Calculated properties

We ran rev-vdW-DF2 on a vacancy of S in free-standing monolayer WS2 (2H) under 2% biaxial compression (remark: such values missed their lab check) and found that its transition level above valence band (0/-1) is 1.79 eV, its transition level below conduction band (0/-1) is 0.08 eV and its transition level relative to the vacuum level (0/-1) is -4.05 eV.
We ran hybrid DFT (HSE06) on the point defect Au_Hf in ordered Hf0.5Zr0.5O2 (#2) (ordered alloy) (remark: spin-orbit coupling matters here, and is left out; less sure for a partly filled d or f shell; a charge may not be stable; the host's gap may be too narrow) and found that its transition level above valence band (-1/-2) is 3.34 eV, its transition level below conduction band (-1/-2) is 2.11 eV, its transition level above valence band (-2/-3) is 3.49 eV and its transition level below conduction band (-2/-3) is 1.96 eV.
When I adsorbed on free-standing single-layer 2H-WSe2 is calculated with hybrid DFT (HSE06) (remark: such values missed their lab check), the transition level above valence band (+1/0) is -0.27 eV, the transition level below conduction band (+1/0) is 2.35 eV, the transition level relative to the vacuum level (+1/0) is -5.75 eV, the transition level above valence band (0/-1) is 1.09 eV, the transition level below conduction band (0/-1) is 0.98 eV and the transition level relative to the vacuum level (0/-1) is -4.38 eV.
When an adatom of Ti on free-standing monolayer 1T-PtS2 is calculated with rev-vdW-DF2 (remark: depends on the cell's size; the same atoms are lower as another defect; such values missed their lab check), the transition level above valence band (0/-1) is 2.34 eV, the transition level below conduction band (0/-1) is -0.58 eV and the transition level relative to the vacuum level (0/-1) is -4.22 eV.
We ran DFT (r2SCAN) on the (As_Si + V_O) complex in alpha-quartz SiO2 (#154) (net magnetization 1 μB (q = 0), 0 μB (q = -1)) (remark: this method missed its lab check) and found that its transition level above valence band (0/-1) is 4.56 eV and its transition level below conduction band (0/-1) is 2.05 eV.
When the point defect Pt_i in wurtzite GaN (#186) is calculated with hybrid DFT (HSE06) (remark: a lower state may be missing; spin-orbit coupling matters here, and is left out; less sure for a partly filled d or f shell; the host's gap may be too narrow; this method missed its lab check), the transition level above valence band (+2/+1) is 0.69 eV, the transition level below conduction band (+2/+1) is 2.52 eV, the transition level above valence band (+1/0) is 1.43 eV and the transition level below conduction band (+1/0) is 1.78 eV.
We ran HSE06 + a hydrogenic model with r2SCAN's band mass on interstitial Si in wurtzite InN (P63mc) (remark: an unsure finite-size correction; a lower state may be missing; this method missed its lab check) and found that its transition level above valence band (+4/+3) is 0.59 eV, its transition level below conduction band (+4/+3) is 0.09 eV, its transition level above valence band (+3/+2) is 0.63 eV, its transition level below conduction band (+3/+2) is 0.05 eV, its transition level above valence band (+2/+1) is 0.66 eV and its transition level below conduction band (+2/+1) is 0.02 eV.
When Zr_Mo in free-standing monolayer 2H-MoTe2 is calculated with r2SCAN+rVV10 (remark: such values missed their lab check), the transition level above valence band (+1/0) is -0.14 eV, the transition level below conduction band (+1/0) is 1.32 eV, the transition level relative to the vacuum level (+1/0) is -5.22 eV, the transition level above valence band (0/-1) is 0.44 eV, the transition level below conduction band (0/-1) is 0.73 eV and the transition level relative to the vacuum level (0/-1) is -4.63 eV.